r2SCAN meta-GGA run on Pt2Ra6Se in C2/m finished: total magnetic moment per atom = 0.00 μB/atom
the study of doping limits (r²SCAN+rVV10, against HSE06's band edges) run on YAsTe in Pnma finished: depth of the n-type pinning level below the bottom of the conduction band = -0.40 eV, lowest Fermi level attainable by p-type doping, referenced to the VBM = -0.60 eV, min(n-type doping limit below CBM, p-type doping limit above VBM) = -0.60 eV
r2SCAN meta-GGA run on HfTi3Ru4 in Im-3m finished: elastic shear modulus = 115 GPa, elastic modulus = 294 GPa
r2SCAN meta-GGA run on Sr4Zn2Ta2O11 in Cm finished: E_form = -2.87 eV atom⁻¹